compound; symmetry; method; surface energy γ [J/m2]
Pd9As8 (111); Fm-3m, no. 225; r2SCAN+rVV10; 1.02